According to r²SCAN+rVV10, a slab of hexagonal wurtzite Al0.75Sc0.25N(0001) in contact on both sides with the B-terminated surface of short-circuited TiB2(0001) electrodes (8 cation planes thick, ordered alloy with zigzag chains of the rarer cation, AlB2-type TiB2 strained to fit the film, abrupt single-domain model, at the interface that the polarization points away from) (remark: not checked against measurements; the electrode is strained by up to 6.8%) has an areal density of N(film)–B(electrode) contacts of 11.1 per nm², a minimum d(N–B) across the interface (film N, electrode B) of 1.57 angstrom, an average length of interfacial contacts between N atoms of the film and B atoms of the electrode of 1.58 angstrom, an areal density of Sc(film)–B(electrode) contacts of 16.7 per nm², a minimum d(Sc–B) across the interface (film Sc, electrode B) of 2.65 angstrom and an average length of interfacial contacts between Sc atoms of the film and B atoms of the electrode of 2.80 angstrom.
At the r²SCAN+rVV10 level, a slab of hexagonal wurtzite Al0.75Sc0.25N(0001) in contact on both sides with the B-terminated surface of short-circuited ZrB2(0001) electrodes (8 cation planes thick, ordered alloy with zigzag chains of the rarer cation, AlB2-type ZrB2 strained to fit the film, abrupt single-domain model, at the interface that the polarization points away from) (remark: not checked against measurements) shows an areal density of N(film)–B(electrode) contacts of 11.1 per nm², a minimum d(N–B) across the interface (film N, electrode B) of 1.57 angstrom, an average length of interfacial contacts between N atoms of the film and B atoms of the electrode of 1.59 angstrom, an areal density of Sc(film)–B(electrode) contacts of 16.7 per nm², a minimum d(Sc–B) across the interface (film Sc, electrode B) of 2.62 angstrom and an average length of interfacial contacts between Sc atoms of the film and B atoms of the electrode of 2.78 angstrom.